First-principles data

Compound; Space group; System; Theory; Remark; Result
TiH₂ (titanium dihydride); -; (111) thin film, ≈10 Å thick, H → F substitution at the outermost H sites; PBE; -; density of states within about 0.2 eV of the Fermi level 0.700 states/eV per atom
vacancy-ordered double perovskite Rb₂WCl₆(111); Fm-3m, no. 225; 5.7 Å slab; PBEsol; -; density of states within about 0.2 eV of the Fermi level 1.306 states/eV per atom
rhombohedral CoPd(11-20); R-3m, no. 166; 9.2 Å slab; LDA; -; "density of states within about 0.2 eV of the Fermi level 1.296 states/eV per atom; largest spin moment on one atom 1.991 μB"
fct CoPt(110); -; 11.3 Å slab; PBE; -; "density of states within about 0.2 eV of the Fermi level 1.256 states/eV per atom; largest spin moment on one atom 2.041 μB"
Nb5V2; C2/m; -; r2SCAN; -; density of states within about 0.2 eV of the Fermi level 1.455 states/eV per atom
rock salt tantalum monocarbide(110); Fm-3m, no. 225; 11.0 Å slab; r2SCAN; -; density of states within about 0.2 eV of the Fermi level 0.335 states/eV per atom
orthorhombic SnSi₂CGe₂(100); Imm2, no. 44; 5.4 Å slab; PBEsol; -; density of states within about 0.2 eV of the Fermi level 0.320 states/eV per atom
tetragonal SnCuO₂; P4mm, no. 99; 2D slab, 4-layer; PBEsol+D3(BJ); doubtful; density of states within about 0.2 eV of the Fermi level 0.399 states/eV per atom
HfNi2Si2; I4/mmm; -; PBE; -; density of states within about 0.2 eV of the Fermi level 0.524 states/eV per atom
orthorhombic Ba₂Si₃Ge(010); Imm2, no. 44; 9.4 Å slab; PBEsol; -; density of states within about 0.2 eV of the Fermi level 0.399 states/eV per atom
orthorhombic CuSn₄(110); Ccce, no. 68; 5.7 Å slab; PBE; doubtful; density of states within about 0.2 eV of the Fermi level 0.412 states/eV per atom
MnSiSb2; P3m1; -; vdW-DF2; -; "density of states within about 0.2 eV of the Fermi level 0.480 states/eV per atom; mean Fermi velocity 4.147 10⁵ m/s; spin polarisation near the Fermi level -39.24 %; largest spin moment on one atom 3.374 μB"
CrB-type BaPb; Cmcm; (001) surface, 14.4 Å film; PBEsol; -; density of states within about 0.2 eV of the Fermi level 0.563 states/eV per atom
RuCoSi2; P21; (100) surface, 9.2 Å film; LDA; -; "density of states within about 0.2 eV of the Fermi level 0.510 states/eV per atom; largest spin moment on one atom 0.001 μB"
rhombohedral CrTaC₂(10-10); R-3m, no. 166; 3.6 Å slab; PW91; -; "density of states within about 0.2 eV of the Fermi level 0.527 states/eV per atom; spin polarisation near the Fermi level 26.21 %; largest spin moment on one atom 1.606 μB"
tetragonal HfNbC₂; P4/mmm, no. 123; -; RPBE; -; "density of states within about 0.2 eV of the Fermi level 0.301 states/eV per atom; mean Fermi velocity 6.992 10⁵ m/s"
LaPd2Ge2; I4/mmm; -; PBE; -; density of states within about 0.2 eV of the Fermi level 0.566 states/eV per atom
orthorhombic NbPt₂Al₃(110); Pmc2₁, no. 26; 3.7 Å slab; PBEsol; doubtful; density of states within about 0.2 eV of the Fermi level 0.393 states/eV per atom
L12 CdPt₃(111); -; 6.9 Å slab; PBEsol; -; density of states within about 0.2 eV of the Fermi level 1.051 states/eV per atom
hexagonal diamond Sn; P63/mmc; (0001) surface, 11.3 Å film, hydrogen-capped; LDA; doubtful; density of states within about 0.2 eV of the Fermi level 0.023 states/eV per atom
CuAl3; C2/m; (010) surface, 8.3 Å film; PBEsol; doubtful; density of states within about 0.2 eV of the Fermi level 0.350 states/eV per atom
cubic AgSe(110); F-43m, no. 216; 14.8 Å slab; revPBE+D3(BJ); -; density of states within about 0.2 eV of the Fermi level 0.975 states/eV per atom
monoclinic Ru₂Rh(001); C2/c, no. 15; 8.5 Å slab; PBEsol; -; density of states within about 0.2 eV of the Fermi level 1.215 states/eV per atom
dhcp aluminum(0001); -; 16.2 Å slab; PBE; -; density of states within about 0.2 eV of the Fermi level 0.472 states/eV per atom